According to GFN1-xTB (tight binding), zinc blende GaAs (uniaxially strained by -1.5% along [111]) has a lowest optical phonon at the zone centre (negative if imaginary) of 213.7 cm⁻¹.

According to PBE+D3(BJ), trigonal Ga3 In1 Se2 Te2 (#156) (uniaxially strained by +2% along [0001]) (remark: without LO-TO splitting) has a top optical phonon of 281 cm-1.

At the MACE-MPA-0 (machine-learned potential) level, monoclinic zirconium hafnium oxide ZrHfO4 (#12) shows an energy of formation of -3.62 eV/atom.

According to GGA-PBEsol, monoclinic Al3 B2 N6 Sc1 (#8) has a mean distance from the Sc site to its 5 nearest neighbours of 2.165 Å.

According to rev-vdW-DF2, Mo4Se7Te (Cm) has an energy of formation of -0.62 eV/atom.

At the GGA-PBEsol level, Pb2TiSnO6 (P4/mmm) (on the lattice of Ba2TiSnO6) shows a calculated smallest direct gap of 1.633 eV.

At the GGA-PBE level, hexagonal tantalum tungsten sulfide TaWS4 (#187) (ε_biax = +1% in the (0001) plane) shows a density of states within about 0.2 eV of the Fermi level of 0.392 states/eV per atom.

According to PBE+D3(BJ), orthorhombic niobium molybdenum sulfide NbMo3S8 (#44) (ε_biax = +0.8% in the (010) plane) has a lattice constant a of 3.217 Å, a lattice constant b of 23.80 Å, a lattice constant c of 5.575 Å, a density of 4.957 g/cm³, a mean distance to the nearest neighbour of 2.414 Å and a shortest distance from Nb to its first shell of neighbours of 2.440 Å.

At the HSE06@PBE level, tetragonal magnesium lanthanum lutetium oxide MgLaLuO4 (#107) shows a calculated band gap of 4.65 eV.

At the MACE-MPA-0 (machine-learned potential) level, monoclinic strontium hafnium nickel silicide SrHfNi4Si4 (#12) shows a bulk modulus of 121 GPa.

At the r²SCAN level, tetragonal lanthanum thallium vanadium oxide La2Tl2V3O10 (#139) shows a largest spin moment on one atom of 0.990 μB.

At the GGA-PBEsol level, rhombohedral Pb2 Se1 Te1 (#166) (ε_biax = +1% in the (0001) plane) shows a lattice constant a of 4.480 Å, a lattice constant c of 21.47 Å, a density of 8.288 g/cm³, a mean distance to the nearest neighbour of 3.112 Å, a shortest distance from Pb to its first shell of neighbours of 3.078 Å and a longest distance from Pb to its first shell of neighbours of 3.216 Å.

At the GGA-PBEsol level, 2H-SiC (#186) (ε_biax = +1.2% in the (10-10) plane) shows a hole mass (harmonic mean over directions) of 0.668 m_e, an energy relative to the unstrained cell of 4.987 meV/atom and a mean in-plane stress, positive in tension of 6.378 GPa. In the lab, unstrained SiC (6H, P63mc) shows a hole mass of 1 m_e.

At the SevenNet-0 (machine-learned potential) level, monoclinic Br2 Mn1 Sb2 V1 (#6) (remark: doubtful: it relaxed to a cell whose proportions differ from the given one's by over 8%) shows a shear modulus (Hill average) of 9.82 GPa and a Young's modulus (Hill average) of 26.04 GPa.

According to HSE06@PBE, monoclinic magnesium zinc tungsten oxide MgZnW2O8 (#3) has a calculated smallest direct gap of 5.023 eV.

According to vdW-DF-cx, hexagonal scandium nitride ScN (#194) (sheared by +2.25% between the [0001] and [1-100] axes) has a hole mass (harmonic mean over directions) of 0.333 m_e, an energy relative to the unstrained cell of 2.750 meV/atom and a shear stress of 2.975 GPa.

According to GGA-PBEsol, Sn2SSe (R-3m) has a density of 5.787 g/cm³, a mean distance to the nearest neighbour of 2.904 Å, a lattice constant a of 4.138 Å, a lattice constant c of 20.23 Å and a mean distance from the Sn site to its 6 nearest neighbours of 2.924 Å.

According to GGA-PBEsol, monoclinic Ge3 Si6 Sn7 (#6) has a volume of 26.4 Å³/atom.

According to GGA-PBE, A15 V3Sb (#223) has a calculated band gap of 0.00 eV. As measured, V3Sb (Pm-3n) has a band gap of 0 eV (A15, a metal, no gap).

According to EAM (force field), monoclinic Ti-Ni-Cu compound Ti2NiCu (#11) (uniaxially strained by +0.75% along [001]) has an energy relative to the unstrained cell of 0.175 meV/atom and a uniaxial stress, positive in tension of 0.527 GPa.

At the GGA-PBE level, tetragonal S1 Sn2 Te1 (#123) (remark: doubtful: it includes the strain energy of another functional's geometry) shows an energy of formation of -0.26 eV/atom.

At the GGA-PBE level, orthorhombic potassium tantalum niobium sulfide K2TaNbS6 (#25) shows a volume of 25.5 Å³/atom.

At the r2SCAN+D3(BJ) level, monoclinic Se1 Te3 W2 (#6) shows a density of states within about 0.4 eV of the Fermi level of 0.219 states/eV per atom.

At the HSE level, Cr2AlNbS6 (R3) shows a largest spin moment on one atom of 2.896 μB.